Calculated properties

formula  method  result
surface reaction CH2C(C)CH(ads) + O(ads) → CHC(C)CH(ads) + OH(ads) on Mo(111)  rev-vdW-DF2  C-H bond length in the transition state (breaking bond) 1.41 Å; length of the forming H-O bond in the transition state 1.29 Å; ν‡ (magnitude of the imaginary frequency, fixed slab) 1583 cm⁻¹; net Bader charge of the adsorbate at the transition state -2.77 e; ZPE correction to the forward barrier -0.15 eV
CH3C(C)C(CH)CH3(ads) → CH3C(C)C(C)CH3(ads) + H(ads) on the Ru(10-11) surface  rev-vdW-DF2  C-H bond length in the transition state (breaking bond) 1.64 Å; ν‡ (magnitude of the imaginary frequency, fixed slab) 819 cm⁻¹; net Bader charge of the adsorbate at the transition state -1.00 e; ZPE correction to the forward barrier -0.12 eV
CH3CHNHCH3(ads) → CH3CNHCH3(ads) + H(ads) on the Ir(111) surface  rev-vdW-DF2  C-H bond length in the transition state (breaking bond) 1.45 Å; ν‡ (magnitude of the imaginary frequency, fixed slab) 608 cm⁻¹; net Bader charge of the adsorbate at the transition state 0.03 e; ZPE correction to the forward barrier -0.16 eV
surface reaction CH2CCCHCHC(ads) + O(ads) → CHCCCHCHC(ads) + OH(ads) on Rh(211)  rev-vdW-DF2  C-H bond length in the transition state (breaking bond) 1.37 Å; length of the forming H-O bond in the transition state 1.27 Å; ν‡ (magnitude of the imaginary frequency, fixed slab) 1541 cm⁻¹; net Bader charge of the adsorbate at the transition state -1.32 e; ZPE correction to the forward barrier -0.20 eV